Computed values

Formula & Case & Theory & Remark & Result \\
\hline
AlFI2 adsorbed on the Al/Ni-terminated NiAl(110) surface & - & RPBE//rev-vdW-DF2 & the same calculation in rev-vdW-DF2 missed its lab check; a bond is so stretched that an adsorbate may be little more than its pieces; some starts fell apart, so it may be short-lived & adsorption energy E_ads (negative = bound) -1.05 eV; E_f (vs. Al(s), HF(g), HI(g), H2(g)) -4.00 eV \\
HexSH adsorbed on TiN(111), with a full layer of O in the places of the next N & coverage 0.68 per nm², intact & r2SCAN+rVV10 & not checked against measurements; an idealized termination & adsorption energy (negative if bound) -0.74 eV \\